When Cd(In) (next to 3 As and 3 P) in In3P2As (space group #164) (16.7% Cd) is calculated with LAK, the density of states within about 0.4 eV of the Fermi level is 0.452 states/eV per atom. When a two-dimensional crystal of Hf3VSe8 is calculated with r2SCAN (remark: doubtful), the density of states within about 0.4 eV of the Fermi level is 0.403 states/eV per atom. When the (110) surface of LuNbO4 (space group I41/amd) (10.1 Å film) is calculated with PET-OMAD-S (machine-learned potential), the surface energy is 0.42 J/m2. We ran MACE-MPA-0 (machine-learned potential) on FeCoPt2 (space group Pmmm) and found that its lowest optical phonon at the zone centre (negative if imaginary) is 84.76 cm⁻¹. When neutral V(Se) (site 3 of 6) in HgZn5Se6 (space group #6) (24-atom cell, from the pure elements) is calculated with MACE-MPA-0 (machine-learned potential), the formation energy is 3.67 eV. We ran PBEsol on S(P) (next to 1 Ge, 2 Mg and 1 Zn) in Mg2ZnSi2GeP6 (space group #8) (16.7% S) and found that its density of states within about 0.4 eV of the Fermi level is 0.179 states/eV per atom. When the (010) surface of CaSn (space group Cmcm) (22.9 Å film) is calculated with LDA (remark: doubtful: it includes the strain energy of another functional's geometry), the surface energy is 0.52 J/m2. When TaWN2 (space group #156) is calculated with PBE, the formation energy is -0.37 eV/atom. When Zr3NbB8 (space group #191) is calculated with PET-MAD-S 1.6 (machine-learned potential), the bulk modulus is 192 GPa. We ran PET-OMat-S (machine-learned potential) on TaPtSi2 (space group Pmn21) and found that its formation energy is -0.41 eV/atom. When NaAgAu2F8 (space group #97) is calculated with PBEsol+D3(BJ), the formation energy is -1.39 eV/atom. When a two-dimensional crystal of TlGaTeS (space group #160) (4 layers) is calculated with LDA, the work function is 4.78 eV. When the (001) surface of SnGe2O6 (space group C2/c) (5.3 Å film) is calculated with PBE+D3(BJ) (remark: doubtful: it includes the strain energy of another functional's geometry), the surface energy is 1.33 J/m2. We ran HSE06 on CeZrO2S2 (space group #160) and found that its calculated smallest direct gap is 2.331 eV. We ran r2SCAN+rVV10 on CrMoO6 (space group #6) and found that its formation energy is -1.83 eV/atom. When a (11-20) slab of ordered Sn0.5Ge0.25Si0.25 (space group #160) (4.3 Å film, hydrogen-capped) is calculated with r2SCAN, the electron affinity is 3.05 eV. We ran PBEsol on the (110) surface of CoCu3 (space group Pmmm) (4.1 Å film) and found that its work function is 4.94 eV. When a (001) slab of gamma-lithium aluminate (14.1 Å film) is calculated with revTPSS (remark: doubtful: it includes the strain energy of another functional's geometry), the surface energy is 1.67 J/m2. When a (11-20) slab of MgCd3Se2Te2 (space group #156) (11.3 Å film) is calculated with PBE, the electron affinity is 4.04 eV. We ran r2SCAN on ScGaO3 (space group R-3) (remark: doubtful: it includes the strain energy of another functional's geometry) and found that its formation energy is -2.94 eV/atom. When Au substituting for Pt in C15 CaPt2 (space group Fd-3m) (6.25% Au) is calculated with r2SCAN, the lattice constant a is 7.678 Å, the mean distance from the doped site to its 6 nearest neighbours is 2.741 Å and the change in volume per atom is 0.696 %. We ran r2SCAN on Al(Pb) in a sheet of PbO (lead(II) oxide) (6.25% Al) and found that its height between the outermost atoms is 3.264 Å, its mean distance from the doped site to its 4 nearest neighbours is 1.775 Å and its change in area per atom is -0.963 %. When a (110) slab of zinc-blende indium bismuthide (7.1 Å film) is calculated with PBEsol (remark: doubtful), the density of states within about 0.2 eV of the Fermi level is 0.129 states/eV per atom. We ran r2SCAN on Pb(Mo) (next to 4 Mo and 4 W) in WMo2 (space group #12) (4.17% Pb) and found that its lattice constant a is 9.516 Å, its lattice constant b is 4.481 Å, its lattice constant c is 5.495 Å, its mean distance from the doped site to its 8 nearest neighbours is 2.826 Å and its change in volume per atom is 1.178 %. We ran LDA on a (001) slab of Fe2Ni3 (space group #71) (19.0 Å film) (remark: doubtful: it includes the strain energy of another functional's geometry) and found that its surface energy is 3.23 J/m2. We ran AM05 on CsSrGa4H4 (space group #10) and found that its density of states within about 0.4 eV of the Fermi level is 0.177 states/eV per atom. When a (10-10) slab of ordered Mg0.5Zn0.5Se (space group #186) (3.5 Å film) is calculated with HSE06, the calculated smallest direct gap is 3.597 eV. When a (001) slab of PdBiSb (space group #2) (6.3 Å film) is calculated with AM05, the surface energy is 0.41 J/m2. When a (100) slab of Ni3Fe (space group #59) (6.0 Å film) is calculated with r2SCAN, the work function is 5.05 eV. We ran SevenNet-l3i5 (machine-learned potential) on Sb(Se) in TiSSe (space group #187) (1 in 8) (remark: doubtful: it includes the strain energy of another functional's geometry) and found that its substitution energy is 1.37 eV. When neutral Cu(i) in ordered Sn0.25Si0.75 (space group #160) (28-atom cell, Si-rich) is calculated with MACE-MPA-0 (machine-learned potential), the formation energy is 0.76 eV. We ran LDA on a (010) slab of orthorhombic tungsten diphosphide (22.3 Å film) and found that its density of states within about 0.2 eV of the Fermi level is 0.290 states/eV per atom.